DFT results

crystal & space group & case & method & remark & valence band maximum below the vacuum level [eV] & expt. \\
\hline
CsNiI₃ & P6₃/mmc, hexagonal & (101̄0)-oriented surface, film 13.7 angstroms in thickness & HSE06 & not the ground state & 5.51 & - \\
Cs₂TlMnCl₆ & - & (110) film, ~8 Å thick, indexed on the ordered crystal's axes, outermost Cl replaced by F & LDA & - & 5.58 & - \\
Sn₂PtS₆ & C2/m, monoclinic & sheet, 2-layer slab & rev-vdW-DF2 & - & 6.46 & - \\
LiI & Fm-3m & (110) surface, 4.2 Å film & r²SCAN & - & 6.35 & LiI (Fm-3m): ionisation energy 7.3 eV (photoemission threshold) \\
β-NaFeO2-type cadmium germanium nitride & - & (0 1 0)-oriented surface, film 10.3 angstroms in thickness & PBEsol & - & 5.87 & - \\
La2ZnVO6 & R-3 & (11-20) surface, 11.1 Å film & r²SCAN & - & 4.37 & - \\
KAgC₂ & P4/mmm, tetragonal & (1 1 0)-oriented surface, film 9.0 angstroms in thickness & TASK & - & 5.05 & - \\
SrLaCoH6 & F-43m & (110) surface, 10.3 Å film & HISS & doubtful & 3.15 & - \\
Mn2TiS4 & C2/m & (010) surface, 4.9 Å film & HSE06 & doubtful & 5.60 & - \\
GdZnAsO & P4/nmm & (100) surface, 7.9 Å film & HSE06 & - & 4.00 & - \\
Rb₂MnHgCl₆ & Fm3̄m, cubic & (1 0 0)-oriented surface, film 7.2 angstroms in thickness & HISS & not the ground state; doubtful: the run may have ended in a false, metastable or unconverged electronic or spin state & 6.73 & - \\
BaBi₂O₆ & P3̄1m, trigonal & (101̄1)-oriented surface, film 7.4 angstroms in thickness & PBEsol & - & 6.53 & - \\